Computed values

r²SCAN gives Ti2VPd (Ama2) a density of states N(E) averaged over approximately EF ± 0.4 eV of 1.001 states/eV per atom. PBE0 predicts that a substitutional lithium impurity at the silicon site (Li_Si) in alpha-quartz SiO₂ (P3₂21) (16.7% Li-doped) has a total spin moment per cell of 3 Bohr magnetons and a maximum site-projected spin moment of 0.599 Bohr magnetons. r²SCAN predicts that Mo substituting for Ti (site 2 of 3) in HfTi3N4 (C2/m) (1 in 18) has a length of lattice vector a of 10.12 Å, a lattice parameter b of 3.059 Å, a lattice parameter c of 10.61 Å, a doped-site bond distance d_avg, averaged over the 6 nearest neighbours of 2.215 Å and a relative change in mean atomic volume of 0.295 %. optB88-vdW gives La3In2Ga2 (C2/m) (remark: doubtful: it includes the strain energy of another functional's geometry) a heat of formation of -0.57 eV per atom. LDA predicts that the (100) facet of SrCaSi₄ (I-4m2) (film thickness 10.8 Å) (remark: doubtful) has a density of states N(E) averaged over approximately EF ± 0.2 eV of 0.366 states/eV per atom. rev-vdW-DF2 gives a sheet of HfSnS4 (P21/m) (1 layer) a cleaving energy of 0.29 J m⁻². GGA-PBEsol predicts that the (010) facet of InGeTe₃ (P2₁/m) (film thickness 8.5 Å) has a surface energy per unit area of 0.31 J m⁻². LDA gives the (010) facet of Ti₅In (Amm2) (film thickness 8.8 Å) (remark: doubtful: it includes the strain energy of another functional's geometry) a surface energy per unit area of 1.92 J m⁻².